DFT results

With r2SCAN+rVV10, we obtain for Mg2Zn2S3Te (Amm2) (P = 3 GPa) an atomic volume of 22.1 Å³ per atom.